Simulation summary

TiNbRh4Al2 (Pmm2), on the lattice of TiNbCo4Al2 by HSE06 -> density of states within about 0.2 eV of the Fermi level 0.395 states/eV per atom
orthorhombic Nb2PtSi2 (Immm, No. 71), cell parameters taken from Nb2NiSi2 by PBEsol -> density of states within about 0.2 eV of the Fermi level 0.320 states/eV per atom, Drude plasma energy (mean over directions) 3.839 eV, resistivity times mean free path, ρλ (mean over directions) 17.78 10⁻¹⁶ Ω m²